According to RPBE ΔSCF on r²SCAN+rVV10 geometries, a surface Cu atom (bonded to 9 Cu, and to Ta of the adsorbate; 0.1 Å above the adsorbate-free surface's top heavy atom) beside the adsorbed product of the step Ta(NMe2)5 → Ta(NMe2)4* + NMe2* on bare Cu(111) (coverage 1.14 per nm²) (remark: its lab check passed, but had no case like this; the product may have lower forms) has a core-level Cu 2p3/2 binding energy (from the Fermi level, calibrated to one measured line) of 932.56 eV and a core-level Cu 2p3/2 binding-energy shift (relative to the substrate's own line) of -0.25 eV.